The N-C pair (N$_\text{Ge}$–C$_\text{Ge}$) in Ge-I (at the measured lattice, charge 0, spin 1/2, about C3v symmetry, nucleus: Ge with 1 C at 1.99 Å and 3 Ge at 2.47 to 2.50 Å, 1.99 Å from the atom with the most spin, mean of 3 alike) was studied in DD-PBE0 on HSE06 geometries (remark: the isotropic part lacks core polarization), where its a$_{iso}$(⁷³Ge) equals 8.26 MHz and its ⁷³Ge dipolar hyperfine constant T (A∥ = a$_{iso}$ + 2T) equals -0.22 MHz.